optB88-vdW//rev-vdW-DF2 gives the reaction CHCHCHCH* → CHCHCCH* + H* on Hf/N-terminated HfN(100) (remark: not checked against measurements) a surface reaction energy ΔE, each adsorbate in its own cell of 0.45 eV. rev-vdW-DF2//r²SCAN+rVV10 predicts that the etch step (*Ge)2(*GeH)Ge• + F2(g) → (*Ge)2(*GeH)GeF + F(g) (the dangling bond taking F from F2) on Ge(100)-(2×1), with one H on each dimer atom (1.28 nm² cell) (remark: not checked against measurements; other bonds change too) has a ΔE_rxn with reactants and products at infinite separation of -2.69 eV, an adsorbed product complex energy with respect to the isolated reactants of -6.22 eV and a desorption energy of the gas-phase product of 3.54 eV. r²SCAN on r²SCAN+rVV10 geometries gives a surface Hf atom (bonded to 6 O, and to N of the adsorbate; 0.8 Å below the adsorbate-free surface's top heavy atom; one of 2 alike) beside intact adsorbed ZrCp(NMe2)3 on clean (-111)-oriented monoclinic HfO2 surface (θ = 0.76 nm⁻²) a Bader effective charge of hafnium in the ground state of 2.63 e, a Q_Bader of Hf (final state, incl. core-hole charge) of 2.75 e and a range of initial-state Hf 4f7/2 core-level shifts among like atoms (max − min) of 0.22 eV. DD-r²SCAN gives the Ir_Zr defect in monoclinic zirconia (net spin moment: 4 μB for charge +3, 3 μB for charge +2) (remark: the spin is unsure; from an extrapolated curve; such values missed their lab check) a Franck–Condon relaxation energy in charge state +3 after a vertical transition from charge state +2 of 1.14 eV and a S (q = +3, from the q = +2 geometry) of 29.